First-principles data

Calculations on the recoil ejection of Cl from the surface of Cl-substituted Si(100)-(2×1):OH,H (3.4 Cl/nm² replacing OH, originally one OH and one H per dimer with every OH on the same side of the row) (outermost Cl atom with 1 Cl-Si bond to the surface, 5.035 eV recoil along the outward surface normal, 1.18 nm² cell, 0 K, single trajectory) with r2SCAN molecular dynamics yield a magnetic moment within the Cl's atomic spheres (at 10.18 fs) of 0.00 μB, a magnetic moment within the Cl's atomic spheres (at 22.53 fs) of 0.00 μB, a magnetic moment within the Cl's atomic spheres (at 37.93 fs) of 0.00 μB, a magnetic moment within the Cl's atomic spheres (at 55.53 fs) of 0.36 μB, a magnetic moment within the Cl's atomic spheres (at 79.73 fs) of 0.47 μB and a magnetic moment within the Cl's atomic spheres (at 108.33 fs) of 0.50 μB.